Calculated properties

potassium tellurate(IV) in P-3, trigonal, temperature: 250 by DFT-r2SCAN => lattice thermal conductivity κL in the c direction at 250 K from the phonon BTE with the r2SCAN functional 0.86 W/(m·K)